Within MS1, Ag2TaNbO6 (space group P4/mmm) (remark: doubtful: it includes the strain energy of another functional's geometry) is found to have an AgTaO3–AgNbO3 mixing energy (Pm-3m endmembers as reference) of 0.129 meV/atom.